r2SCAN with HSE06 band edges gives Cr incorporated on the Sn sublattice (Cr_{Sn}) in benitoite-type BaSnSi3O9 (at the defect's most favorable μ limit) a midgap formation energy of 0.50 eV.